DFT results

compound; case; theory; remark; ¹⁷O quadrupolar coupling constant C_Q [MHz]
InGaZnO4 (amorphous, low density, 4.75 g/cm³); "O atom (bonded to 2 In and 1 Ga; to 3 In and 1 Ga without the defect; 2.69 Å from the defect) at an O vacancy holding two H (charge 0; as two H on metals; the missing O was bonded to 2 In and 1 Ga; nearest metals Ga at 1.9 Å, In at 2.3 Å, In at 2.3 Å, In at 3.5 Å and Zn at 4.0 Å)"; LAK on r2SCAN geometries; "such values missed their lab check; a learned potential made the glass"; 3.84